Compound  System  Theory  Remark  Result
amorphous InGaZnO_x (In/Ga/Zn molar ratio 1/2/1)  O atom (bonded to 2 In, 1 Ga and 1 Zn; 2.87 Å from the defect) at interstitial H (charge -1; as H on metal; nearest metals Ga at 1.6 Å, Zn at 2.1 Å, In at 2.8 Å, Zn at 3.0 Å and Zn at 3.2 Å)  HSE06 on r2SCAN geometries  such values missed their lab check; a learned potential made the glass; usually not the lowest form at this charge  quadrupole coupling C_Q of ¹⁷O 2.93 MHz
amorphous oxide of In and Ga in the atomic ratio 1:2  O atom (bonded to 3 Ga; 3.97 Å from the defect) at interstitial H (charge -1; as a hydroxyl; nearest metals Ga at 2.3 Å, Ga at 2.5 Å, Ga at 2.5 Å, Ga at 2.6 Å and In at 3.0 Å)  LAK on r2SCAN geometries  such values missed their lab check; a learned potential made the glass; metals trap two of the electrons, and in HSE06 such forms are almost never as stable as charge +1; includes a lasting rearrangement of the glass  quadrupole coupling C_Q of ¹⁷O 4.05 MHz
amorphous InGaZnO_x (In/Ga/Zn molar ratio 1/4/1)  O atom (bonded to 1 In and 2 Ga; 3.75 Å from the defect) at interstitial H (charge -1; as a hydroxyl; nearest metals Ga at 2.3 Å, Ga at 2.5 Å, Ga at 2.5 Å, Ga at 2.9 Å and In at 3.3 Å)  DFT-r2SCAN  such values missed their lab check; a learned potential made the glass; metals trap two of the electrons, and in HSE06 such forms are almost never as stable as charge +1; includes a lasting rearrangement of the glass  quadrupole coupling C_Q of ¹⁷O 5.51 MHz; field-gradient asymmetry η 0.46
amorphous oxide of In and Zn in the atomic ratio 2:1  O atom (bonded to 4 In; 3.15 Å from the defect) at an O vacancy holding one H (charge -1; as H on metal; the missing O was bonded to 3 In; nearest metals In at 1.8 Å, In at 2.1 Å, In at 2.7 Å, In at 3.5 Å and In at 3.6 Å)  HSE06 on r2SCAN geometries  such values missed their lab check; a learned potential made the glass; it may ionize in a larger cell; metals trap two of the electrons, and in HSE06 such forms are almost never as stable as charge +1  quadrupole coupling C_Q of ¹⁷O 3.53 MHz
amorphous InGaZnO_x (In/Ga/Zn molar ratio 2/3/1)  O atom (bonded to 2 In and 1 Ga; 2.58 Å from the defect) at an O vacancy with one H 2.0 Å away (charge -1; as H on metal; the missing O was bonded to 1 In and 2 Ga; the metals nearest to the vacant site are In at 1.5 Å, Ga at 2.0 Å, Ga at 2.6 Å, Zn at 3.3 Å and Ga at 3.4 Å)  DFT-r2SCAN  such values missed their lab check; a learned potential made the glass; it may ionize in a larger cell; metals trap two of the electrons, and in HSE06 such forms are almost never as stable as charge +1  quadrupole coupling C_Q of ¹⁷O 5.07 MHz; field-gradient asymmetry η 0.19
glassy InGaZnO4  O atom (bonded to 3 In; 2.67 Å from the defect) at an O vacancy with one H 2.3 Å away (charge +1; as H on metal; the missing O was bonded to 1 In, 1 Ga and 2 Zn; the metals nearest to the vacant site are Ga at 2.0 Å, Zn at 2.2 Å, Zn at 2.4 Å, In at 3.0 Å and Ga at 3.1 Å)  LAK on r2SCAN geometries  such values missed their lab check; a learned potential made the glass  quadrupole coupling C_Q of ¹⁷O 4.44 MHz
amorphous oxide of In and Zn in the atomic ratio 1:2  O atom (bonded to 2 In and 2 Zn; 2.97 Å from the defect) at an O vacancy (charge 0; the missing O was bonded to 2 In and 2 Zn; nearest metals Zn at 1.7 Å, In at 2.1 Å, In at 2.1 Å, Zn at 2.7 Å and Zn at 3.3 Å)  DFT-r2SCAN  such values missed their lab check; a learned potential made the glass; it may ionize in a larger cell  quadrupole coupling C_Q of ¹⁷O 2.37 MHz; field-gradient asymmetry η 0.66
amorphous InGaZnO_x (In/Ga/Zn molar ratio 3/1/1)  O atom (bonded to 1 In, 1 Ga and 1 Zn; 3.59 Å from the defect) at an O vacancy with one H 2.7 Å away (charge -1; as H on metal; the missing O was bonded to 4 In; the metals nearest to the vacant site are In at 1.9 Å, In at 2.3 Å, In at 2.6 Å, In at 2.7 Å and In at 2.8 Å)  HSE06 on r2SCAN geometries  such values missed their lab check; a learned potential made the glass; it may ionize in a larger cell; metals trap two of the electrons, and in HSE06 such forms are almost never as stable as charge +1  quadrupole coupling C_Q of ¹⁷O 5.52 MHz
amorphous oxide of In and Ga in the atomic ratio 1:5  O atom (bonded to 3 Ga; to 1 In and 3 Ga without the defect; 2.95 Å from the defect) at an O vacancy with one H 4.1 Å away (charge +1; as H on metal; the missing O was bonded to 3 Ga; the metals nearest to the vacant site are Ga at 2.2 Å, Ga at 2.6 Å, Ga at 2.9 Å, Ga at 3.1 Å and Ga at 3.1 Å)  HSE06 on r2SCAN geometries  such values missed their lab check; a learned potential made the glass  quadrupole coupling C_Q of ¹⁷O 4.48 MHz
amorphous In-Ga-Zn oxide (In:Ga:Zn = 5:1:6)  O atom (bonded to 3 In and 1 Zn at 2.00 to 2.38 Å), defect-free, quenched sample 5  HSE06 on r2SCAN geometries  such values missed their lab check; a learned potential made the glass  quadrupole coupling C_Q of ¹⁷O -2.53 MHz
amorphous InGaZnO_x (In/Ga/Zn molar ratio 2/1/3)  O atom (bonded to 1 In and 2 Zn; to 2 In and 2 Zn without the defect; 2.39 Å from the defect) at an O vacancy holding two H (charge +2; as one H on metal and a hydroxyl; the missing O was bonded to 4 In; nearest metals In at 2.2 Å, In at 2.2 Å, In at 2.5 Å, Zn at 3.0 Å and In at 3.1 Å)  HSE06 on r2SCAN geometries  such values missed their lab check; a learned potential made the glass; includes a lasting rearrangement of the glass  quadrupole coupling C_Q of ¹⁷O 4.53 MHz
amorphous oxide of Ga and Zn in the atomic ratio 2:1  O atom (bonded to 2 Ga and 1 Zn; 3.57 Å from the defect) at interstitial H (charge +1; as a hydroxyl; nearest metals Ga at 2.4 Å, Zn at 2.5 Å, Ga at 2.5 Å, Ga at 2.6 Å and Zn at 3.3 Å)  HSE06 on r2SCAN geometries  such values missed their lab check; a learned potential made the glass  quadrupole coupling C_Q of ¹⁷O 5.63 MHz
amorphous InGaZnO_x (In/Ga/Zn molar ratio 5/1/3)  O atom (bonded to 2 In and 1 Zn; to 3 In and 1 Zn without the defect; 1.62 Å from the defect) at interstitial H (charge +1; as a hydroxyl; nearest metals In at 2.5 Å, In at 2.6 Å, Zn at 2.6 Å, In at 2.7 Å and Zn at 2.7 Å)  LAK on r2SCAN geometries  such values missed their lab check; a learned potential made the glass  quadrupole coupling C_Q of ¹⁷O -2.03 MHz
amorphous oxide of In and Zn in the atomic ratio 1:3  O atom (bonded to 2 In and 2 Zn at 2.03 to 2.28 Å), pristine, quenched model 6  HSE06 on r2SCAN geometries  such values missed their lab check; a learned potential made the glass  quadrupole coupling C_Q of ¹⁷O 2.49 MHz
amorphous oxide of In and Zn in the atomic ratio 1:5  O atom (bonded to 1 In and 3 Zn; 3.55 Å from the defect) at interstitial H (charge -1; as H on metal; nearest metals Zn at 1.7 Å, In at 1.9 Å, In at 2.8 Å, Zn at 2.8 Å and Zn at 2.9 Å)  LAK on r2SCAN geometries  such values missed their lab check; a learned potential made the glass; usually not the lowest form at this charge  quadrupole coupling C_Q of ¹⁷O 1.04 MHz
amorphous oxide of In and Zn in the atomic ratio 5:1  O atom (bonded to 4 In at 2.12 to 2.35 Å), pristine, quenched model 7  DFT-r2SCAN  such values missed their lab check; a learned potential made the glass  quadrupole coupling C_Q of ¹⁷O 1.99 MHz; field-gradient asymmetry η 0.78
amorphous InGaZnO_x (In/Ga/Zn molar ratio 2/1/2)  O atom (bonded to 2 In and 1 Ga; 3.25 Å from the defect) at an O vacancy with one H 3.5 Å away (charge -1; as H on metal; the missing O was bonded to 1 In, 1 Ga and 1 Zn; the metals nearest to the vacant site are Zn at 1.7 Å, In at 1.9 Å, In at 2.4 Å, Zn at 3.3 Å and In at 3.4 Å)  HSE06 on r2SCAN geometries  such values missed their lab check; a learned potential made the glass; it may ionize in a larger cell; metals trap two of the electrons, and in HSE06 such forms are almost never as stable as charge +1  quadrupole coupling C_Q of ¹⁷O 5.07 MHz
amorphous In-Ga-Zn oxide (In:Ga:Zn = 1:1:2)  O atom (bonded to 1 In and 2 Zn; 3.46 Å from the defect) at an O vacancy holding two H (charge +2; as one H on metal and a hydroxyl; the missing O was bonded to 1 In, 1 Ga and 2 Zn; nearest metals Zn at 2.0 Å, Zn at 2.0 Å, In at 2.2 Å, Ga at 2.4 Å and Zn at 3.4 Å)  DFT-r2SCAN  such values missed their lab check; a learned potential made the glass  quadrupole coupling C_Q of ¹⁷O 4.89 MHz; field-gradient asymmetry η 0.39
amorphous oxide of In and Ga in the atomic ratio 1:1  O atom (bonded to 3 Ga; 3.09 Å from the defect) at an O vacancy holding one H (charge +1; as H on metal; the missing O was bonded to 3 Ga; nearest metals Ga at 1.7 Å, Ga at 2.0 Å, Ga at 2.3 Å, Ga at 3.3 Å and In at 3.5 Å)  HSE06 on r2SCAN geometries  such values missed their lab check; a learned potential made the glass  quadrupole coupling C_Q of ¹⁷O 5.23 MHz
amorphous Ga-Zn oxide (Ga:Zn = 1:5)  O atom (bonded to 4 Zn; 2.76 Å from the defect) at interstitial H (charge -1; as H on metal; nearest metals Zn at 1.7 Å, Ga at 1.8 Å, Zn at 2.2 Å, Zn at 3.0 Å and Zn at 3.1 Å)  LAK on r2SCAN geometries  such values missed their lab check; a learned potential made the glass; usually not the lowest form at this charge  quadrupole coupling C_Q of ¹⁷O -2.03 MHz
amorphous oxide of Ga and Zn in the atomic ratio 5:1  O atom (bonded to 2 Ga and 2 Zn at 1.81 to 2.25 Å), pristine, quenched model 8  DFT-r2SCAN  such values missed their lab check; a learned potential made the glass; the sign means little, as η is near 1  quadrupole coupling C_Q of ¹⁷O -2.78 MHz; field-gradient asymmetry η 0.97
amorphous InGaZnO_x (In/Ga/Zn molar ratio 3/2/1)  O atom (neighbours Ga at 1.85 Å (which has 4 O), Ga at 2.00 Å (4 O), In at 2.21 Å (6 O), In at 2.32 Å (5 O); 3.21 Å from the defect) at interstitial H (charge -1; as H on metal; nearest metals In at 1.8 Å, In at 1.9 Å, Ga at 2.9 Å, Ga at 3.0 Å and Ga at 3.1 Å)  LAK on r2SCAN geometries  such values missed their lab check; a learned potential made the glass; usually not the lowest form at this charge; includes a lasting rearrangement of the glass  quadrupole coupling C_Q of ¹⁷O -2.38 MHz; field-gradient asymmetry η 0.39
amorphous In-Ga-Zn oxide (In:Ga:Zn = 10:1:1)  O atom (bonded to 3 In and 1 Ga at 2.07 to 2.18 Å), defect-free, quenched sample 5  HSE06 on r2SCAN geometries  such values missed their lab check; a learned potential made the glass  quadrupole coupling C_Q of ¹⁷O 3.25 MHz
amorphous In-Ga oxide (In:Ga = 2:1)  O atom (bonded to 3 In; 2.82 Å from the defect) at an O vacancy (charge 0; the missing O was bonded to 2 In and 1 Ga; nearest metals In at 1.7 Å, Ga at 1.9 Å, In at 2.4 Å, In at 3.4 Å and In at 3.4 Å)  HSE06 on r2SCAN geometries  such values missed their lab check; a learned potential made the glass; it may ionize in a larger cell  quadrupole coupling C_Q of ¹⁷O 5.32 MHz